First-principles data

ferroelectric LiTaO3 (R3c) / HSE (remark: without LO-TO splitting) / highest-frequency Γ mode without LO–TO splitting 933 cm^-1
orthorhombic magnesium tin nitride / r²SCAN (remark: without LO-TO splitting) / highest-frequency Γ mode without LO–TO splitting 671 cm^-1
rhombohedral TiNa₂TeO₆ (R3) / r2SCANh (remark: without LO-TO splitting) / highest-frequency Γ mode without LO–TO splitting 720 cm^-1
orthorhombic Ti₃GeO₈ (Amm2) / r²SCAN (remark: without LO-TO splitting) / highest-frequency Γ mode without LO–TO splitting 819 cm^-1